HSE06 run on alpha-Al2O3 in R-3c, interstitial N, charge 0, spin 1/2, about C1 symmetry, nucleus: O with 1 N at 1.31 Å and 1 Al at 1.72 Å, 1.31 Å from the atom with the most spin finished: p-projected spin magnetization within the atom's PAW sphere = 0.317 electrons
HSE06 run on α-quartz SiO2 in P3221, N on O's site next to interstitial Cu, charge +2, spin 1, about C1 symmetry, nucleus: O with 2 Si at 1.66 to 1.67 Å and 1 Cu at 2.21 Å, 3.33 Å from the atom with the most spin finished: p-projected spin magnetization within the atom's PAW sphere = 0.044 electrons
HSE06 run on β-Ga2O3 in C2/m, Al on Ga's site next to interstitial O, charge +1, spin 1/2, on the Ga site with 6 O at a mean 2.00 Å, about C1 symmetry, nucleus: O with 1 O at 1.31 Å and 1 Al at 1.91 Å, part of the defect and with the most spin finished: p-projected spin magnetization within the atom's PAW sphere = 0.436 electrons
HSE06 run on β-silicon nitride, native Si interstitial (Si_i), charge +3, spin 1/2, about Cs symmetry, nucleus: N with 3 Si at 1.74 Å, 3.36 Å from the atom with the most spin finished: p-projected spin magnetization within the atom's PAW sphere = 0.021 electrons
HSE06 run on monoclinic hafnium oxide in P21/c, monoclinic, N replacing O paired with C replacing O (NO–CO), charge 0, spin 1/2, on the O site with 4 Hf at a mean 2.20 Å and the O site with 3 Hf at a mean 2.08 Å, about C1 symmetry, nucleus: O with 3 Hf at 2.02 to 2.14 Å, 3.1 Å from the atom with the most spin (remark: this charge is never the stable one) finished: p-projected spin magnetization within the atom's PAW sphere = 0.008 electrons
HSE06 run on cubic indium oxide, O vacancy paired with C replacing O (VO–CO), charge +1, spin 1/2, about C1 symmetry, nucleus: O with 4 In at 2.15 to 2.30 Å, 2.95 Å from the atom with the most spin (remark: this charge is never the stable one) finished: p-projected spin magnetization within the atom's PAW sphere = 0.041 electrons
HSE06 run on InGaZnO4 in P2/m, P on O's site, Ga and Zn ordered in rows, charge 0, spin 1/2, on the O site with 2 Ga and 2 Zn at a mean 2.03 Å, about Cs symmetry, nucleus: O with 1 Ga at 1.90 Å and 3 In at 2.18 to 2.24 Å, 3.09 Å from the atom with the most spin, mean of 2 alike (remark: this charge is never the stable one) finished: p-projected spin magnetization within the atom's PAW sphere = 0.017 electrons
HSE06 run on wurtzite ZnO in P63mc, Mg on Zn's site next to a vacancy of Zn, charge 0, spin 1, about C1 symmetry, nucleus: O with 3 Zn at 2.01 Å, with the most spin finished: p-projected spin magnetization within the atom's PAW sphere = 0.676 electrons
HSE06 run on wurtzite gallium nitride, Ge replacing N (GeN), charge +1, spin 1, about C3v symmetry, nucleus: N with 4 Ga at 1.92 to 1.97 Å, 3.24 Å from the atom with the most spin, mean of 6 alike finished: p-projected spin magnetization within the atom's PAW sphere = 0.058 electrons